{"formula": "diamond cubic Si", "sg": "Fd-3m", "case": "Au on Si's site next to interstitial Li, in its lowest form at each charge", "xc": "DD-r2SCAN", "charge-state -1 relaxation volume, Fermi level pinned to the valence band edge [Å³]": 8.6, "relaxation volume ΔV_rel of the -1 charge state, Fermi energy at the conduction band edge [Å³]": 11.3, "(dE_f/dε_∥)_min over orientations, (001) biaxial strain, tension positive, q = -1, E_F = E_VBM [meV/%]": -75, "upper bound over defect orientations of the formation energy change per unit tensile biaxial strain in the (001) plane, charge -1, Fermi level at VBM [meV/%]": -63, "lowest slope of formation energy vs. tensile strain among defect orientations, uniaxial stress along [110], charge -1, Fermi level at the valence band maximum [meV/%]": -63, "max ∂E_form/∂ε for [110] uniaxial stress, tension positive, maximum taken over orientations, charge state q = -1, ε_F = VBM [meV/%]": 4}
{"formula": "monoclinic HfO2", "sg": "P21/c", "case": "Lu on Hf's site next to Lu on Hf's site, net spin 1 μB at charge -1 and 0 μB at charge -2, in a metastable form at charge -2", "xc": "r2SCAN", "remark": "one charge is never the lowest (negative U); the pair isn't bound at some charges; the host also self-traps holes; such energies were too low in their lab check", "vertical hole photoionization energy of the defect in charge state -1 [eV]": 0.94}
{"formula": "Pb substituting for Cu at the Σ9 (221)[1-10] symmetric tilt grain boundary in fcc Cu", "case": "one Pb atom per 0.39 nm² of boundary, pulled along its normal at 0 K with the lateral lattice held, 80-site bicrystal 5.1 Å across at its narrowest with boundaries 12 Å apart, strain counted from the clean bicrystal's length", "xc": "r2SCAN", "length of the most elongated Cu–Cu bond at 0% strain [angstrom]": 2.63, "centre-to-nearest-nucleus radius of the biggest void at 0% elongation [angstrom]": 2.0}
{"formula": "CdTe", "case": "indium atom occupying a cadmium lattice site", "xc": "DD-RSH-CAM + a hydrogenic model with r2SCAN's band mass", "remark": "spin-orbit coupling matters here, and is left out; this method missed its lab check", "(0/+1) donor level above the valence band [eV]": 1.95, "(0/+1) donor level below the conduction band [eV]": 0.01, "experimental value": "CdTe (F-43m): defect level below the conduction band = 14 meV (for In, donor)"}
{"formula": "reaction RhCp(CO)2* → Rh(CO)2* + (Cp)* on Rh(211) precovered with 7.9 NH per nm²", "case": "1.78 nm² cell", "xc": "optB88-vdW//rev-vdW-DF2", "remark": "the same calculation in rev-vdW-DF2 missed its lab check on clean surfaces' barriers; an adsorbate's ring lies on the surface, and has nearly left its metal", "E_a from the adsorbed reactant [eV]": 0.91}
{"formula": "wurtzite AlN", "sg": "P63mc", "case": "K on Al's site, charge -1, spin 1/2, about Cs symmetry, nucleus: K with 5 N at 2.29 to 3.10 Å, part of the defect, 2.29 Å from the atom with the most spin", "xc": "r2SCAN on HSE06 geometries", "remark": "the isotropic part lacks core polarization", "A_iso(³⁹K) [MHz]": 9.80, "b for ³⁹K (A∥ = a + 2b) [MHz]": 7.60}
{"formula": "amorphous mixed oxide of indium, gallium and zinc in the atomic proportions 1:1:2", "case": "In atom (neighbours O at 2.04, 2.09, 2.12, 2.16 and 2.17 Å; nearest metal Zn at 3.00 Å; 3.94 Å from the defect) at an O vacancy holding one H (charge 0; as H on metal; the missing O was bonded to 3 In and 1 Zn; nearest metals Zn at 1.9 Å, In at 2.0 Å, In at 2.3 Å, In at 2.6 Å and Zn at 3.7 Å)", "xc": "HSE06 on r2SCAN geometries", "remark": "not checked against measurements; a learned potential made the glass; it may ionize in a larger cell; this method's Ga and In couplings were 30 to 70% too small in two measured radicals; the isotropic part lacks core polarization; this form is never the stable one in HSE06", "isotropic hyperfine constant A_iso of ¹¹⁵In [MHz]": 164, "smallest-magnitude principal value of the ¹¹⁵In hyperfine tensor [MHz]": 158, "second-strongest principal hyperfine coupling to the indium-115 nucleus [MHz]": 158, "largest-magnitude principal value of the ¹¹⁵In hyperfine tensor [MHz]": 174}
{"formula": "an N dangling bond (backed by two Ga and one Al) near the interface of Al2O3 on Al0.25Ga0.75N(0001)", "case": "1.1 Å into the Al0.25Ga0.75N from interface 2, the N face, (000-1), of Al0.25Ga0.75N against Al2O3, total charge 0, reaction: N-H → bare N + H on a nearby anion", "xc": "RPBE + transition-state theory with a kT/h prefactor", "remark": "one path at one site in one model; no saddle lies above both ends; not checked against measurements", "log10 of the ZPE-corrected forward rate constant in s⁻¹ at 125 °C": -11.4, "log10 of the ZPE-corrected forward rate constant in s⁻¹ at 400 °C": -1.2}
{"formula": "4H-SiC", "case": "silver atom occupying a silicon lattice site, 4H polytype, charge -2, spin 1/2, on the hexagonal site of Si, about C1 symmetry", "xc": "HSE06", "spin population summed over all Ag atoms [electrons]": 0.20, "spin population summed over all C atoms [electrons]": 0.74, "spin population summed over all Si atoms [electrons]": 0.06}
{"formula": "cubic Ta", "sg": "Im-3m, #229", "case": "vacancy-mediated osmium diffusion, on Ta's site, paired with a vacancy of Ta", "xc": "r2SCAN", "remark": "not checked against measurements", "E_m (3D) [eV]": 2.32, "highest saddle-point energy for solute jumps, relative to the most stable solute–vacancy pair [eV]": 2.32, "binding energy of the solute–vacancy pair (positive values mean binding) [eV]": 0.29}
{"formula": "Hf(N(CH3)2)2(NH2)Cp adsorbed on Hf/N-terminated HfN(100)", "xc": "r2SCAN+rVV10//rev-vdW-DF2", "remark": "the same calculation in rev-vdW-DF2 missed its lab check", "E_form using solid Hf and CH4, NH3 and H2 gases as references [eV]": 4.10}
{"formula": "α-cristobalite SiO2(101) with 4.9 single silanols per nm²", "case": "surface O atom (bonded to Si, and to Sb of the adsorbate; 0.4 Å below the adsorbate-free surface's top heavy atom) beside the adsorbed product of the step O-SbCl2* + Sb(SiMe3)3 → O-SbCl(Sb(SiMe3)2)* + SiMe3Cl (earlier: SbCl3 binds at O-H and loses Cl as HCl), coverage 0.61 per nm²", "xc": "r2SCAN+rVV10", "remark": "the product may have lower forms", "d_O-Si [angstrom]": 1.60, "O–Sb bond length to the adsorbate [angstrom]": 1.96}
{"formula": "amorphous Si2N2O with NH2, OH and NH surface densities of 1.7, 3.4 and 3.4 nm⁻², respectively", "case": "etch step (*NH)(*O)SiF2 + HF(g) + HF(g) → (*NH)SiF3 + *OH + HF(g) (HF breaking the Si-O back bond, with a second HF as the proton's relay; once the site has reacted with 1 HF), at the Si that starts bonded to F at 1.58, F at 1.60, O at 1.62 and N at 1.68 Å, whose 1.62 Å bond breaks, 1.18 nm² cell", "xc": "rev-vdW-DF2//r2SCAN+rVV10", "remark": "not checked against measurements; one patch of a glass that a learned potential made; one site of one small amorphous model; the surface is metastable, as it has a lower form", "ΔE_r for the most favorable site identified (isolated reactants → isolated products) [eV]": -0.73}
{"formula": "α-Al2O3", "sg": "R-3c, #167", "case": "aluminum self-interstitial, charge +3, S6 symmetry, atom: the defect's Al, with 6 O and 2 Al as neighbours", "xc": "r2SCAN", "highest single-atom vibrational wavenumber with all other atoms frozen [cm-1]": 653, "single-atom vibrational frequency along the axis of intermediate stiffness with all other atoms frozen [cm-1]": 492, "lowest principal Einstein frequency of the atom with the rest of the lattice held fixed [cm-1]": 491}
{"formula": "c-In2O3", "case": "carbon atom occupying an oxygen lattice site paired with a tungsten atom occupying an indium lattice site, in its lowest form at each charge", "xc": "r2SCAN", "remark": "not checked against measurements", "lowest principal elastic dipole moment at charge +1 and E_F = E_v (positive sign: defect expands the lattice) [eV]": -2.4, "P_2 (principal elastic dipole components ordered P_1 ≤ P_2 ≤ P_3, positive = expansive), q = +1, E_F = E_VBM [eV]": -1.5, "elastic dipole tensor, max. principal value (q = +1, E_F at VBM, > 0 for expansion) [eV]": 0.8}
{"formula": "As dangling bond (backed by one Al, one Ga and one In) with added NH2 near the interface of Al2O3 on As-terminated In0.5Ga0.5As(001)", "case": "1.1 Å into the In0.5Ga0.5As from interface 1, the upper As-terminated (001) face of In0.5Ga0.5As against Al2O3", "xc": "HSE06", "remark": "one site in one model; shallow levels aren't counted; a lower structure may be missing; the passivant also bonds to other atoms", "stable charge from the valence band maximum to the conduction band minimum of In0.5Ga0.5As [e]": 0.00}
{"formula": "α-Ga2O3 (R-3c) with Ti on 1.56% of the Ga sites (6.5×10²⁰ cm⁻³)", "case": "periodic array of neutral dopants, at the undoped r2SCAN lattice, site symmetry 1, no spin-orbit coupling", "xc": "r2SCAN", "remark": "not checked against measurements; another form is close in energy, and other methods may prefer it; dopant states pin the Fermi level, so the carrier count is an estimate", "Fermi level position above the conduction band edge of the undoped host in the rigid-band approximation (RBA) at the same electron count [eV]": 0.253, "rigid-band density of states at the Fermi level of the undoped host at the same electron concentration [per eV per cm³]": 5e+20}
{"formula": "monoclinic ZrO2", "sg": "P21/c", "case": "N on O's site next to N on O's site, charge +1, spin 1/2, on the O site with 3 Zr at a mean 2.09 Å and the O site with 3 Zr at a mean 2.09 Å, about C1 symmetry, nucleus: Zr with 6 O at 2.06 to 2.29 Å and 1 N at 2.21 Å, 2.21 Å from the atom with the most spin", "xc": "DD-PBE0 on HSE06 geometries", "C_Q(⁹¹Zr) [MHz]": 20.8, "net spin within the atom's Voronoi cell [electrons]": 0.009}
{"formula": "hexagonal Ti", "sg": "P63/mmc, #194", "case": "helium diffusing interstitially, at the highest saddle for diffusion in three dimensions, He next to 4 Ti", "xc": "r2SCAN", "remark": "rough, from a coarse k-mesh", "Ω_rel [Å³]": 8.7}
{"formula": "β-Si3N4(0001) with NH2 at 6.0 × 10¹⁴ cm⁻² and NH at 6.0 × 10¹⁴ cm⁻²", "case": "reaction N-H* + InEt3 → N-InEt2* + C2H6 (first ligand exchange), 1.50 nm² cell", "xc": "r2SCAN+rVV10", "ΔE_ZPE for the forward barrier from the adsorbed state [eV]": -0.15, "zero-point energy correction to the transition-state energy relative to the separated reactants [eV]": -0.12, "ΔE_ZPE for reactant adsorption before reaction [eV]": 0.03, "zero-point contribution to the reaction energy, with reactants and products each at infinite separation [eV]": 0.03}
{"formula": "MgF2(110) slab", "case": "ligand transfer F* + AlCl2(CH3) → Cl* + AlFCl(CH3), which hands Cl to a top Mg atom (originally bonded to 5 F), 1.58 nm² cell", "xc": "HSE06-D3(BJ)//r2SCAN+rVV10", "remark": "r2SCAN+rVV10 missed its lab check on barriers; no saddle was found; the ligand ends on another atom", "activation barrier relative to the adsorbed state [eV]": 2.37}
{"formula": "Hf-doped 2H-MoS2 (P63/mmc) with 4.17% of Mo sites substituted (7.7×10²⁰ cm⁻³)", "case": "bulk layered crystal, periodic array of neutral dopants, at the undoped r2SCAN+rVV10 lattice, no spin-orbit coupling", "xc": "TASK on r2SCAN+rVV10 geometries", "remark": "not checked against measurements; the band edge that is followed isn't the host's outermost in this method; its carriers just fill a band of the ordered array, and might be free in a random alloy", "calculated E_g(doped) − E_g(undoped), taken between host-like band edges [eV]": -0.098}
{"formula": "the reaction CH3OH* → CH3O* + H* on Ru(10-15) precovered with 1.8 acac per nm²", "case": "1.69 nm² cell, acac: acetylacetonate", "xc": "harmonic transition-state theory on optB88-vdW//rev-vdW-DF2", "remark": "the same calculation in rev-vdW-DF2 missed its lab check on clean surfaces' barriers; the barrier may be too high, as the path starts above the reactants' lowest state", "log10 of the rate constant of the forward reaction in s⁻¹ at 200 °C": 2.9, "log10 of the rate constant of the forward reaction in s⁻¹ at 300 °C": 4.7, "log10 of the rate constant of the forward reaction in s⁻¹ at 400 °C": 6.0, "base-10 logarithm of the per-site reverse rate constant in s⁻¹ at 300 °C and unit coverages": -1.4}
{"formula": "amorphous Ga-Zn oxide (Ga:Zn = 1:5)", "case": "Zn atom (neighbours O at 1.92, 1.96 and 2.02 Å; nearest metal Zn at 2.76 Å; 4.76 Å from the defect) with the most spin in its sphere at an O vacancy holding one H (charge 0; as H on metal; the missing O was bonded to 4 Zn; nearest metals Zn at 1.8 Å, Zn at 1.9 Å, Zn at 2.1 Å, Zn at 2.4 Å and Zn at 3.6 Å)", "xc": "LAK on r2SCAN geometries", "remark": "a learned potential made the glass; this form is never the stable one in HSE06", "s-projected atomic spin population (PAW sphere) [electrons]": 0.095, "p-orbital spin population in the atom's PAW sphere [electrons]": 0.073, "d contribution to the atomic spin moment inside the PAW sphere [electrons]": -0.007}